First-principles data

Ti3GeN (010) (No. 63), Ge-terminated, with 2 Ti beneath by DFT-r2SCAN -> surface energy 2.28 J/m²